* potassium ferrate(V) (I4̄2m): r2SCAN+rVV10 ΔHf -1.56 eV atom⁻¹
* LiMgMoF₆ (Cm): r2SCAN+U crystallographic density Dx 3.92 g/cm^3, formation energy with respect to competing phases 75 meV atom⁻¹